{"formula": "Cd4Te3S", "sg": "No. 215", "xc": "RPBE", "elastic Debye temperature [K]": 157.2}
{"formula": "Na4MgTe2Cl2", "sg": "No. 139", "xc": "DFT-PBE", "elastic Debye temperature [K]": 229.1}